First-principles data

## CoPd (P4/mmm)
WC results
remark: doubtful: it includes the strain energy of another functional's geometry
energy relative to the R-3m order: -23.43 meV/atom

## SnSi$_{4}$C$_{3}$Ge$_{2}$ (R3m), at 8 GPa
LAK results
density of states within about 0.2 eV of the Fermi level: 0.141 states/eV per atom

## LuScTe$_{2}$ (R$\bar{3}$m)
GGA-PBEsol results
volume: 25.5 Å³/atom

## HgBiO$_{2}$ (P6$_{3}$/mmc), at 6 GPa
BLYP results
computed band gap: 0.00 eV